## tetragonal AgH3Rb in I4/mmm, No. 139
DD-r²SCANH with spin-orbit coupling results
theoretical energy band gap: 1.67 eV

## monoclinic HgMo3O16Y4 in P2/c, No. 13
DFT (r2SCAN) results
theoretical energy band gap: 1.87 eV

## monoclinic AgIr3S6 in C2/m, No. 12
hybrid DFT (HSE06) results
theoretical energy band gap: 1.72 eV

## rhombohedral KNbO3 in R3m
hybrid DFT (HSE06) results
theoretical energy band gap: 3.56 eV

## GaSiPSe in R3m
r²SCAN+rVV10 results
theoretical energy band gap: 0.80 eV

## rhombohedral As8Ba3CaCe3Th in R-3m, No. 166
hybrid DFT (HSE06) results
theoretical energy band gap: 0.88 eV

## monoclinic beryllium orthovanadate (Be3V2O8) in C2, No. 5
hybrid DFT (HSE06) results
theoretical energy band gap: 4.51 eV

## rhombohedral tungsten trioxide (WO3) in R-3c, No. 167
hybrid DFT (HSE06) results
theoretical energy band gap: 2.15 eV
experimental value: WO3 (phase not stated): band gap = 2.7 eV (indirect, approximate)

## Ge3SiS8 in P-4
optB86b-vdW results
theoretical energy band gap: 2.24 eV

## Ti4N5 in I4/m
DFT (r2SCAN) results
theoretical energy band gap: 0.00 eV

## tetragonal O2TeTi2 in P42/nmc, No. 137
r²SCAN+U results
theoretical energy band gap: 0.75 eV

## orthorhombic ClI5Lu2 in F222, No. 22
DD-r²SCANH with spin-orbit coupling results
theoretical energy band gap: 5.34 eV

## monoclinic AgAl3Cs2Te6 in C2/c, No. 15
hybrid DFT (HSE06) results
theoretical energy band gap: 2.54 eV

## orthorhombic Ag2GeO4Ra in I222, No. 23
DD-r²SCANH with spin-orbit coupling results
theoretical energy band gap: 2.38 eV

## Be2VN3 in Cc
QSGW results
theoretical energy band gap: 3.06 eV

## triclinic Be2BrCl2CsI3Li in P1, No. 1
GW (G0W0@r²SCAN) results
theoretical energy band gap: 6.92 eV

## cubic Ac8BaGa8O48Sr7Ti8 in F-43m, No. 216, spin polarisation off
PBE0 results
theoretical energy band gap: 5.61 eV

## ZnSn(BO3)2 in R-3
hybrid DFT (HSE06) results
theoretical energy band gap: 5.17 eV

## hexagonal HLaS in P-6m2, No. 187
DFT (r2SCAN) results
theoretical energy band gap: 2.44 eV

## rhombohedral boron subphosphide (B6P) in R-3m, No. 166
DD-RSH-CAM results
theoretical energy band gap: 3.35 eV
experimental value: band gap = 3.4 eV (rhombohedral, 298 K, indirect)

## orthorhombic Ac3O7Rh in Cmcm, No. 63
hybrid DFT (HSE06) results
theoretical energy band gap: 1.13 eV

## orthorhombic Cs2N4ReSm in Pmn21, No. 31
DD-r²SCANH results
remark: 4f levels left out
theoretical energy band gap: 3.61 eV

## CdZnI4 in I41cd
hybrid DFT (HSE06) results
theoretical energy band gap: 3.64 eV

## trigonal In4RaSe7 in P31, No. 144
hybrid DFT (HSE06) results
theoretical energy band gap: 2.05 eV

## Y4Si3H4Br4F10 in C2/m
hybrid DFT (HSE06) results
theoretical energy band gap: 3.05 eV

## monoclinic C6CaLa3 in C2, No. 5
DFT (r2SCAN) results
theoretical energy band gap: 0.00 eV

## orthorhombic GaMnS4Sc in Pnma, No. 62
hybrid DFT (HSE06) results
theoretical energy band gap: 2.54 eV

## tetragonal LiLuO2 in I41/amd, No. 141
hybrid DFT (HSE06) results
theoretical energy band gap: 5.75 eV

## HfMo2 in Fd-3m
DFT (r2SCAN) results
theoretical energy band gap: 0.00 eV
experimental value: HfMo2 (Laves): band gap = 0 eV (a metal, no gap)

## rhombohedral Ag3Pd4Zn in R-3m, No. 166
DFT (PBEsol) results
theoretical energy band gap: 0.00 eV

## orthorhombic tin monophosphide (SnP) in Pnnm, No. 58
r²SCAN+rVV10 results
theoretical energy band gap: 0.00 eV

## rhombohedral CsKO3Sn2 in R-3m, No. 166
hybrid DFT (HSE06) results
theoretical energy band gap: 1.49 eV